Crystal  Space group  System  Method  Remark  Vacuum work function [eV]  lab value
FeSbAs  Pmn21  (100) surface, 4.6 Å film  PBE  doubtful  4.42  -
Cr$_{3}$Fe$_{2}$(100) surface  C2/m  11.4 Å film  LDA  -  4.64  -
Ta2WRu  P4/mmm  (110) surface, 11.2 Å film  PBE  -  4.65  -
Ti$_{2}$AlSi$_{3}$(010) surface  Amm2  5.4 Å film  PBE  -  4.37  -
WC-type MoN(11$\bar{2}$0) surface  P$\bar{6}$m2  5.7 Å film  PBE  -  4.34  MoN (phase not stated): work function 5.33 eV (capacitor top electrode material)
GeBi2Te4  -  neutral Bi-on-Te antisite (6-fold site) in a sheet, under +1% of biaxial strain in its plane, 28-atom cell  PW91  -  5.03  -
NbS2  P63/mmc  sheet, 2 layers  PBE+D3(BJ)  -  6.08  -
fcc Cu(001) surface  -  7.3 Å film  PBE  -  4.47  work function 4.59 eV (fcc, single crystal, (001) face)
ZrWC$_{2}$  -  (11$\bar{2}$0) slab, about 9 Å thick (on the ordered crystal's own axes), with V for the outermost W  PBE  -  3.03  -
full-Heusler MnRh$_{2}$Ge(110) surface  -  4.3 Å film  PBEsol  -  4.71  -
K$_{2}$PdAs$_{2}$(100) surface  Cmcm  9.9 Å film  HSE06  doubtful: the run may have ended in a false, metastable or unconverged electronic or spin state  3.01  -
NbWS4  Pm  sheet, 4 layers  optB88-vdW  -  6.21  -
ordered Hf$_{0.5}$Zr$_{0.5}$N(100) surface  Pmmn  6.3 Å film  PBE  -  3.74  -
GaAlPSb(11$\bar{2}$0) surface  R3m  6.1 Å film  PBE  doubtful  4.62  -
L10 CuNi(110) surface  -  12.2 Å film  r2SCAN  -  4.90  -
Ba$_{3}$Al$_{3}$SiGe$_{2}$(10$\bar{1}$0) surface  R32  4.4 Å film  PBE  doubtful  2.69  -